At the HSE06+D3 level, Ga4Se3S (space group P63mc, No. 186) (at p = 4.5 GPa) shows a change in volume of -9.525 %.
At the DFT-r2SCAN level, W2InC (space group P63/mmc) shows a volume of 15 Å³ per atom.
At the DFT-HSE06 level, LaAlTiO5 (space group C2/c, No. 15) ((001) in-plane biaxial strain of -1.5%) shows a longest distance from La to its first shell of neighbours of 2.591 Å and a strain normal to the (001) plane of 0.955 %.
According to DFT-PBEsol, SnSi5C6 (space group P-4m2) (remark: without LO-TO splitting) has a highest zone-center phonon of 892 cm⁻¹.
At the DFT-PBEsol level, NaYSSe (space group R3m, No. 160) shows a volume of 23 Å³ per atom.
According to DFT-PBEsol, Ir2Rh3Ag (space group P3m1) has a formation energy of 0.1 eV per atom.
According to LAK, Cr3In (space group Pm-3n, No. 223) has a formation energy of 0.9 eV per atom.
According to optB86b-vdW, BaMn2Sn2 (space group I4/mmm) (remark: doubtful: it includes the strain energy of another functional's geometry) has a formation energy of -0.2 eV per atom.
According to SOGGA, NiAg2CuIn2 (space group P3m1) has a volume of 16 Å³ per atom.
According to rVV10, NbMoS4 (space group R3m, No. 160) has a density of states within about 0.2 eV of the Fermi level of 0.479 states/eV per atom.
At the rVV10 level, TiCr2S6 (space group C2/m) (-1.5% uniaxial strain along [010]) shows a density of states within about 0.2 eV of the Fermi level of 0.467 states/eV per atom, a spin polarisation near the Fermi level of 68.91 %, a largest spin moment on one atom of 2.248 μB, an energy relative to the unstrained cell of 1.431 meV/atom and a uniaxial stress, positive in tension of -1.612 GPa.
At the optB88-vdW level, Ag3ZrSe4 (space group Pmm2, No. 25) (remark: doubtful: it includes the strain energy of another functional's geometry) shows an energy relative to the Fmm2 order of 31.00 meV/atom.
According to DFT-r2SCAN, a sheet of Bi2O2ClBr (-1% biaxial strain in its plane) (remark: without LO-TO splitting) has a highest zone-center phonon of 546 cm⁻¹.
At the PET-OMat-S (machine-learned potential) level, Mn2Co4AlSi (space group R-3m, No. 166) shows a volume of 11 Å³ per atom.
At the DFT-PBEsol level, Rb2Ag2HfO4 (space group C222) (remark: without LO-TO splitting) shows a highest zone-center phonon of 652 cm⁻¹.
At the DFT-HSE06 level, Sc6SnGeSe4 (space group C2/m, No. 12) (using the Sc6SnGeS4 cell parameters) shows a density of states within about 0.4 eV of the Fermi level of 0.341 states/eV per atom.